Q: What does HSE06 hybrid DFT give for a Ge vacancy near the interface of pseudomorphic Ge on Si(001) (4-fold Ge-coordinated site in Ge, 2.2 Å away from interface 1, E_F = E_V(Ge), μ from elemental Ge) (remark: one site in one model; not checked against measurements)?
A: The formation energy (charge 0) is 1.91 eV, the formation energy (charge -1) is 1.95 eV and the formation energy (charge -2) is 2.25 eV.

Task: estimate the rev-vdW-DF2 result for adsorbed SiHOC(CF3)(CHC(CF3)(O)) on Rh(100) (remark: this method missed its lab check; some starts fell apart, so it may be short-lived).
Answer: formation energy (against H2O(g), CH4(g), SiH4(g), HF(g) and H2(g)) 5.77 eV

Task: estimate the r2SCAN meta-GGA result for N on C's site near the interface of SiO2 on the polar faces of 4H-SiC (3.9 Å into the 4H-SiC from interface 1, the Si face, (0001), of 4H-SiC against SiO2, at a site bonded to 4 Si, Fermi level at the VBM of 4H-SiC, against N2 molecules and graphite) (remark: one site in one model; a charge may be bound only by the small cell; not checked against measurements).
Answer: formation energy (charge 0) 0.65 eV

Task: estimate the r²SCAN+rVV10//rev-vdW-DF2 result for adsorbed CH2 on Ru(0001) with preadsorbed PF3 at 2.9 per nm² (slab cell with a surface area of 1.02 nm²) (remark: the same calculation in rev-vdW-DF2 missed its lab check on clean surfaces).
Answer: formation energy (against CH4(g) and H2(g)) 0.42 eV and change in adsorption energy from the clean surface (positive if weaker) 0.05 eV